| Compound | Space group | Case | Theory | Remark | Result |
|---|---|---|---|---|---|
| P out-diffusion at the W(110) surface | - | 1.8 P atoms/nm², from its most stable site 2.15 to 4.3 Å deep to that on the surface | rev-vdW-DF2 | not checked against measurements; the saddle leads to a state with a displaced host atom; not the effective barrier, as the route passes a lower minimum that would trap the atom | energy of the saddle point relative to the starting site, without zero-point energy 0.09 eV |
| AlP:Si (F-43m, N_Si = 7.6×10²⁰ cm⁻³, 3.12% of Al sites) | - | periodic array of neutral dopants, at the undoped r2SCAN lattice, no spin-orbit coupling | TASK on r2SCAN geometries | not checked against measurements | calculated host bandgap before doping 2.491 eV |
| HfO2/SiO2 on Si0.75Ge0.25(001) strained to Si | - | Ge atom (bonded to 3 Si at 2.38 to 2.44 Å; 2.1 Å from the defect's centre; 3.1 Å into the Si0.75Ge0.25 from the Si0.75Ge0.25/SiO2 interface at the channel's upper face) at a Si vacancy (charge -2; 1.7 Å into the Si0.75Ge0.25 from the Si0.75Ge0.25/SiO2 interface at the channel's upper face) in a stack | r2SCAN ΔSCF on HSE06 geometries | atoms' shifts narrowly missed their lab check; one small model of the interface; the alloy is an ordered stand-in; atoms move off their sites | Ge 2p core-level shift relative to the same atom in the defect-free structure -1.45 eV |
| hydroxylated MgO(111) at a bridging-OH coverage of 13.1 per nm² | - | gain peak (mostly the O-H stretch of weakly hydrogen-bonded OH bonded to three Mg) in the infrared difference spectrum (after less before, reacting groups only, field normal to the surface, 20 cm-1 line width) of the step O-H* + Hf(NMe2)4 → O-Hf(NMe2)3* + HNMe2, 0.9 nm² cell | r2SCAN+rVV10 | not checked against measurements; the product may have lower forms | ΔI_IR gained per cell (equal-height single line) 36 km/mol |
| cubic diindium trioxide | - | O vacancy defect adjacent to Hf at the In position, on the In site with 6 O neighbours at a mean 2.19 Å, net spin 0 μB at charge +3 and 1 μB at charge +2 | DD-r2SCAN | the pair isn't bound at some charges; such values missed their lab check | vertical photoionization energy for electron emission from charge state +2 1.58 eV |
| wurtzite zinc monoxide | - | Al at the Zn position adjacent to Ag at the Zn position, charge +1, spin 1/2, about C1 symmetry, nucleus: Ag with 4 O at 2.10 to 2.40 Å, part of the defect and with the most spin | DD-PBE0 on HSE06 geometries | transition-metal guests' couplings missed their lab check; the orbital term is left out, and may be large | a_iso(¹⁰⁷Ag) 106 MHz; b(¹⁰⁷Ag) (A∥ = a + 2b) 27.2 MHz |
| ferroelectric Pca2_1 Hf0.5Zr0.5O2(001) film sandwiched between O-terminated RuO2(100) electrodes under short-circuit conditions | - | 8 cation planes thick, ordered alloy, rutile RuO2 strained to fit the film, abrupt single-domain model, polarization counted from cubic fluorite, with 1/2 O added for each outermost cation at its top interface, polarized toward the top interface | LDA on r2SCAN+rVV10 geometries | the same calculation in HSE06 missed its lab check | electron Schottky barrier height with polarization pointing away from the interface 3.09 eV; electron barrier height for polarization directed toward the interface 3.52 eV; hole barrier height for polarization directed away from the interface 0.94 eV; p-type SBH (polarization into the interface) 0.50 eV |
| free monolayer of h-BN | - | one impact of a neutral 35 eV Ar atom, incident along the normal, aimed at a point 0.1 Å from the middle of the widest gap between the top atoms, on a line that passes 1.35 Å from N at the top and 1.38 Å from B at the top, slab at 0 K, depths below the host's highest atom, negative above it | r2SCAN molecular dynamics | one trajectory, not a mean | projectile depth d(t = 66.9 fs) -0.57 angstrom; projectile depth d(t = 92.5 fs) -1.17 angstrom; projectile depth d(t = 114.2 fs) -1.81 angstrom |
| amorphous Ga-Zn oxide (Ga:Zn = 5:1) | - | O atom (bonded to 2 Ga and 1 Zn at 1.82 to 2.06 Å), defect-free, quenched sample 7 | LAK on r2SCAN geometries | such values missed their lab check; a learned potential made the glass | ¹⁷O QCC (C_Q) 4.25 MHz |
| α-quartz SiO2(10-10) with 7.6 vicinal silanols per nm² | - | etch step (*O)SiF3 + HF(g) + NH3(g) → *OH + NH3(g) + SiF4(g) (HF breaking the last Si-O back bond, with NH3 as the proton's relay; once the site has reacted with 2 HF), 1.31 nm² cell | RPBE//r2SCAN+rVV10 | r2SCAN+rVV10 missed its lab check on barriers; a higher saddle may lie on the way; a proton is already shared or passed in the adsorbed state | activation energy E_a with respect to the adsorbed reactant state 1.48 eV |
| rhombohedral Bi2Se3 | R-3m | Hf on Bi's site | HSE06 | a further charge may be stable; this method missed its lab check | maximum stable charge state, q_max 1 e; lowest stable charge state q 0.00 e |
| WF6 adsorbed on fluorinated bixbyite Y2O3(111) with 9.3 F per nm² | - | coverage 0.52 per nm², intact | rev-vdW-DF2//r2SCAN+rVV10 | not checked against measurements; one of several forms of this termination | energy of adsorption, negative when adsorption is favorable -1.83 eV |
| gaseous Te(CF3)Cl | - | name: chloro(trifluoromethyl)tellurium | G0W0@ωB97X-D3(BJ)//ωB97X-D3(BJ) | not checked against measurements | ionisation energy of occupied level 8, counted from the highest, degenerate levels grouped 17.1 eV; ionisation energy of occupied level 9, counted from the highest, degenerate levels grouped 18.5 eV; ionisation energy of occupied level 10, counted from the highest, degenerate levels grouped 20.5 eV; ionisation energy of occupied level 11, counted from the highest, degenerate levels grouped 21.3 eV; ionisation energy of occupied level 12, counted from the highest, degenerate levels grouped 23.7 eV; ionisation energy of occupied level 13, counted from the highest, degenerate levels grouped 25.8 eV |
| amorphous Ga-Zn oxide (Ga:Zn = 1:1) | - | Ga atom (bonded to 4 O; 2.09 Å from the defect) at an O vacancy with one H 2.8 Å away (charge -1; as H on metal; the missing O was bonded to 2 Ga and 1 Zn; the metals nearest to the vacant site are Ga at 1.5 Å, Zn at 1.9 Å, Ga at 2.1 Å, Zn at 3.3 Å and Ga at 3.4 Å) | HSE06 on r2SCAN geometries | such values missed their lab check; a learned potential made the glass; metals trap two of the electrons | ⁷¹Ga C_Q 19.4 MHz |
| Ge dangling bond backed by two Si and one Ge near the interface of SiO2 on relaxed Si0.75Ge0.25(001) | - | 1.4 Å into the Si0.75Ge0.25 from interface 1, total charge 0, reaction: Ge• + HF → Ge-F + H | RPBE | one path at one site in one model; not checked against measurements | reaction energy for infinitely separated reactants and products 1.79 eV |
| clean InN(000-1) surface with indium adatoms in a (2×2) arrangement | - | reaction N2H4(g) → NH2* + NH2* (dissociative adsorption; NH2 goes to the In adatom and NH2 to the N rest atom) at an adatom and the nearest rest atom (bare In and bare N), 1.30 nm² cell | r2SCAN+rVV10 | - | transition-state interatomic distance of the N–In bond made in the reaction 2.18 angstrom; R(N-N) in the transition-state geometry, new bond 2.22 angstrom; transition-state interatomic distance of the N–N bond broken in the reaction 1.90 angstrom; lower bound on ν_imag at the transition state 422 cm^-1 |
| 4H-SiC (space group P6₃mc) in which Zn replaces 2.78% of the C atoms (1.3×10²¹ cm⁻³) | - | periodic array of neutral dopants, site beside 4 Si (hexagonal), at the undoped r2SCAN lattice, site symmetry 3m, no spin-orbit coupling | TASK on r2SCAN geometries | not checked against measurements; another form is close in energy, and other methods may prefer it | calculated doping-induced change in the separation of the host-like conduction and valence band edges 0.215 eV |
| GeS2 in non-crystalline form | - | reaction S-S + HBr → S-Br + H-S of one molecule with one S-S bond, at one 2.06 Å bond picked as typical, with the attacked S bonded to 2 S, and the leaving S to 1 S and 1 Ge at an angle of 96° to the bond | rev-vdW-DF2 on r2SCAN+rVV10 geometries | barely checked against measurements; a learned potential made the glass; probably about 0.2 eV too low, to judge by coupled cluster on molecules | reaction barrier measured from the free molecule and the empty glass 1.12 eV; reaction barrier measured from the molecule's most stable state beside the bond 1.21 eV |
| monoclinic ZrO2 | P21/c | vanadium (V, which isn't a vacancy) on Zr's site, charge 0, spin 1/2, about C1 symmetry, nucleus: Zr with 7 O at 2.07 to 2.28 Å, 3.31 Å from the atom with the most spin | PBEsol on HSE06 geometries | - | spin-up minus spin-down electron count in the atom's Voronoi cell 0.007 electrons |
| dissociation step [Cd(C2H7O7P2)(H2O)4]⁺ = [Cd(C2H6O7P2)(H2O)4] + H⁺ (aqueous) | - | ligand, in any protonation state: 1-hydroxyethane-1,1-diphosphonate | ωB97M-V/C-PCM//B3LYP-D4 with no outer waters and a literature proton hydration energy | the same calculation in ωB97M-V/SMD missed its lab check | acid ionization constant (pK_a) at 25 °C -6.1 |
| SiH3N(CH3)2 on Si-terminated TaSi2(10-12) with 7.9 Br atoms per nm² preadsorbed | - | 1.53 nm² cell | rev-vdW-DF2 | the layer has a lower arrangement that the search missed; may include a further rebuilding of the surface; a rough estimate, and no saddle; the path's top lies elsewhere | penetration energy of the molecule through the preadsorbed layer vs. gas phase 0.97 eV |
| AlH2(CH3) adsorbed on Al/Ru-terminated RuAl(110) | - | - | rev-vdW-DF2 | this method missed its lab check on binding energies; a bond is so stretched that an adsorbate may be little more than its pieces | free energy of adsorption with harmonic vibrational contributions at 200 °C and 10 Pa -2.72 eV; free energy of adsorption with harmonic vibrational contributions at 300 °C and 10 Pa -2.48 eV; free energy of adsorption with harmonic vibrational contributions at 400 °C and 10 Pa -2.24 eV |
| non-crystalline In-Ga oxide of metal composition In:Ga = 1:2 | - | O atom (bonded to 2 In and 1 Ga; 2.83 Å from the defect) at interstitial H (charge -1; as H on metal; nearest metals Ga at 1.6 Å, Ga at 2.0 Å, Ga at 2.9 Å, Ga at 3.0 Å and In at 3.1 Å) | LAK on r2SCAN geometries | such values missed their lab check; a learned potential made the glass; usually not the lowest form at this charge | ¹⁷O QCC (C_Q) 4.89 MHz |
| Al(CH3CH(CH2)CH3)2(CH3O) adsorbed on Al-terminated D023-ZrAl3(110) | - | - | rev-vdW-DF2 | some starts fell apart, so it may be short-lived | shortest adsorbate-surface Al-Al bond length 2.62 angstrom; minimum adsorbate–surface Al–Zr distance 3.03 angstrom; minimum adsorbate–surface C–Al distance 2.25 angstrom; minimum adsorbate–surface O–Al distance 1.87 angstrom; r_max(Al–C), adsorbate-internal bonds 2.22 angstrom; d_max(C-C) within the adsorbate 1.54 angstrom |